Q: What does HSE06 give for delta-AuSn in P63/mmc?
A: The lowest zone-center optical phonon frequency (negative if imaginary) is 50.15 1/cm.

Q: What does rVV10 give for V2MoTe6 in C2/m (-2.25% uniaxial strain along [010], other dimensions held)?
A: The lowest zone-center optical phonon frequency (negative if imaginary) is 54.29 1/cm.

Task: estimate the HSE06 result for Cd$_4$YSr in I$\bar{4}$m2 (using the SrYGa$_4$ cell parameters).
Answer: lowest zone-center optical phonon frequency (negative if imaginary) -45.45 1/cm

Task: estimate the HSE06 result for GaCoRuTi in F$\bar{4}$3m (under 2 GPa).
Answer: lowest zone-center optical phonon frequency (negative if imaginary) 235.7 1/cm

Task: estimate the r²SCAN result for CuRhZrSc in F$\bar{4}$3m (under biaxial strain of +2.25% in the (001) plane).
Answer: lowest zone-center optical phonon frequency (negative if imaginary) 68.60 1/cm

Q: What does MACE-MPA-0 (machine-learned potential) give for Be$_4$Se$_3$O in Amm2?
A: The lowest zone-center optical phonon frequency (negative if imaginary) is -461.7 1/cm.

Q: What does r²SCAN give for La$_2$ZnSiO$_6$ in R$\bar{3}$?
A: The lowest zone-center optical phonon frequency (negative if imaginary) is 55.73 1/cm, the ⟨ε$_∞$⟩ is 4.543, the polarization-averaged long-wavelength refractive index is 2.131 and the Δn (n$_e$ − n$_o$) is -0.033.

Task: estimate the r²SCAN result for FeGa2Te4 in P-42m (remark: not the ground state).
Answer: lowest zone-center optical phonon frequency (negative if imaginary) 56.53 1/cm